FeNi2Rh in No. 119 by r2SCAN -> Fe 3d electron count per atom (filled states) 6.5, Fe 3d-band center vs. EF (occupied states) -3.35 eV, Ni 3d electron count per atom (filled states) 8.8, Ni 3d-band center vs. EF (occupied states) -2.26 eV, Rh 4d electron count per atom (filled states) 8.4, Rh 4d-band center vs. EF (occupied states) -2.93 eV